Computed values

DFT-LDA predicts that a B20 CrSi(001) slab (9.1-Å-thick slab) (remark: doubtful) has a density of states within about 0.2 eV of the Fermi energy of 0.998 states/eV per atom.